DFT results

Crystal	Symmetry	measured	Functional	Result
Ba$_2$PtTiO$_6$	Fm$\bar{3}$m, no. 225	-	r2SCAN	bulk modulus B$_0$ 180 GPa
ZnSe	R3m, no. 160	ZnSe (F-43m): band gap 2.8 eV (bulk); ZnSe (zincblende, F-43m): band gap 2.67 eV	HSE06	calculated smallest direct gap 2.44 eV; calculated E$_g$ (with SOC) 2.29 eV; calculated lowest direct bandgap including spin-orbit interaction 2.29 eV
VRh2Pt8	C2/m	-	r2SCAN	net spin moment 0.13 μB/atom
La$_8$Si$_5$Sb	I$\bar{4}$, no. 82	-	r2SCAN	modulus of rigidity 29.3 GPa; Young modulus 74.1 GPa; lateral contraction ratio ν 0.27; calculated density 5.47 g/cm³; inverse volume compressibility 52.6 GPa; A^U 0.15